DFT results

With r2SCAN meta-GGA, we obtain for S at the Σ7 (0001) twist grain boundary in hcp Ru (1 solute atom per 1.33 nm²) (remark: this method missed its lab check) an E$_{seg}$ at the most favorable segregation site, relative to a substitutional site in bulk Ru (negative if bound) of -1.49 eV.